compound	functional	remark	thermochemical threshold energy at 0 K [eV]
ionizing electron–AsH(SiH3) collision in the gas phase that yields the AsH cation, a neutral SiH3 fragment and 2 free electrons	B2GP-PLYP-D3(BJ)//ωB97X-D3(BJ)	not checked against measurements	12.05
gas-phase dissociative electron attachment e⁻ + CoCp(NH3) → CoCp⁻ + NH3	PBE0-D3(BJ)//ωB97X-D3(BJ)	not checked against measurements; a structure keeps a stray imaginary mode	0.51